Q: What does r²SCAN with spin-orbit coupling, by independent particles and with the shift to HSE06's gap give for Ga₅As₅H₅IBr₄ (No. 8) (gap: HSE06, wavelength: 589, thickness: 500) (remark: rough)?
A: The optical absorption coefficient at 589 nm including spin-orbit coupling is 3.58 per μm.